DFT results

Crystal	System	Method	Remark	Result
Si(100)-(2×1):F with one F per dimer atom	etch step (*O)(*Si)(*SiF)SiF + HF(g) → (*O)(*SiF)SiF2 + *SiH (HF breaking the Si-Si back bond; O inserted in one of its back bonds), supercell cross-section 1.18 nm²	HSE06-D3(BJ)//r2SCAN+rVV10 with a ωB97M-V cluster correction	not checked against measurements	adsorption energy E_ads before reaction (negative = exothermic) -0.39 eV; energy of the product state with respect to the non-interacting reactants -1.47 eV
fluorinated α-Al2O3(0001) with 10.2 F/nm²	ligand transfer F* + TiCl4 → Cl* + TiFCl3, which hands Cl to a top Al atom (originally bonded to 2 O and 2 F), 1.37 nm^2 surface supercell	ωB97M-V//r2SCAN+rVV10	not checked against measurements; the starting site has a lower form	E_ads before reaction (negative = bound) -0.85 eV; ΔE (separated reactants → separated products) -0.07 eV; final-state energy before desorption, relative to the separated reactants -1.03 eV; desorption energy of the volatile product 0.96 eV
hydroxylated α-cristobalite SiO2(101) (single silanols, 4.9 OH/nm²)	reaction O-AlCl2* + OH → O-AlCl(OH)* + Cl (ligand's substitution by a radical; following O-H* + AlCl3 → O-AlCl2* + HCl; the grafted Al is bonded to one O and one OH of the surface), slab area 1.63 nm² per cell	r2SCAN+rVV10	not checked against measurements; an electron probably moves on adsorption; the surface has already gained unpaired spins	adsorption energy E_ads of the reactant (negative = exothermic) -1.11 eV
AlN(10-10) with NH2 on every surface Al and H on every surface N, one per atom	reaction N-AlCl2* + NH3 → N-AlCl(NH2)* + HCl (co-reactant's ligand exchange; following N-H* + AlCl3 → N-AlCl2* + HCl; the grafted Al is bonded to one N and two NH2 of the surface), periodic surface cell, 0.93 nm²	HSE06-D3(BJ)//r2SCAN+rVV10	not checked against measurements	E_ads before reaction (negative = bound) -0.52 eV; energy of the separated products relative to the separated reactants 1.11 eV; product-complex energy relative to the separated reactants (products adsorbed, not yet desorbed) -0.16 eV; desorption energy of the gas-phase product 1.27 eV